Within r2SCAN, an O atom (bonded to 2 Ga and 1 Zn; 2.77 Å from the defect) at an O vacancy holding one H (charge +1; as H on metal; the missing O was bonded to 1 In, 1 Ga and 2 Zn; nearest metals Ga at 1.9 Å, Zn at 2.1 Å, Zn at 2.5 Å, In at 2.6 Å and Ga at 3.5 Å) in melt-quenched amorphous InGaZnO<sub>4</sub> (quench rate 3 K/ps) (remark: not checked against measurements; a learned potential made the glass; without the cell's charged background, about 0.2 eV higher per unit of positive charge; with the core hole its sign may differ) is found to have an initial-state ΔBE(O 1s) vs. the O mean in the defect-free film of -0.20 eV and an initial-state ΔBE(O 1s) vs. the same atom without the defect of -0.06 eV.
An O atom (bonded to 1 In and 2 Ga; 3.41 Å from the defect) at an O vacancy holding one H (charge -1; as H on metal; the missing O was bonded to 2 Ga and 1 Zn; nearest metals In at 1.8 Å, Zn at 2.1 Å, Ga at 2.7 Å, In at 3.0 Å and Ga at 3.1 Å) in amorphous oxide with a metal composition of In:Ga:Zn = 1:1:2 was studied in r2SCAN (remark: not checked against measurements; a learned potential made the glass; it may ionize in a larger cell; metals trap two of the electrons, and in HSE06 such forms are almost never as stable as charge +1; without the cell's charged background, about 0.2 eV higher per unit of positive charge; with the core hole its sign may differ), where its initial-state ΔBE(O 1s) vs. the O mean in the defect-free film equals -0.19 eV and its initial-state ΔBE(O 1s) vs. the same atom without the defect equals -0.13 eV.
Within r2SCAN, an O atom (bonded to 2 Ga and 1 Zn; 2.53 Å from the defect) at interstitial H (charge -1; as H on metal; nearest metals In at 1.8 Å, Ga at 2.2 Å, Ga at 2.7 Å, Zn at 3.1 Å and In at 3.1 Å) in amorphous oxide with a metal composition of In:Ga:Zn = 1:2:1 (remark: not checked against measurements; a learned potential made the glass; usually not the lowest form at this charge; without the cell's charged background, about 0.2 eV higher per unit of positive charge; with the core hole its sign may differ) is found to have an initial-state ΔBE(O 1s) vs. the O mean in the defect-free film of -0.01 eV and an initial-state ΔBE(O 1s) vs. the same atom without the defect of -0.13 eV.
An O atom (bonded to 1 In and 2 Ga; 3.11 Å from the defect) at an O vacancy (charge 0; the missing O was bonded to 2 In and 1 Ga; nearest metals Ga at 1.6 Å, In at 1.7 Å, In at 2.2 Å, Zn at 2.7 Å and Ga at 2.7 Å) in amorphous oxide with a metal composition of In:Ga:Zn = 1:3:2 was studied in r2SCAN (remark: not checked against measurements; a learned potential made the glass; with the core hole its sign may differ), where its initial-state ΔBE(O 1s) vs. the O mean in the defect-free film equals 0.23 eV and its initial-state ΔBE(O 1s) vs. the same atom without the defect equals 0.08 eV.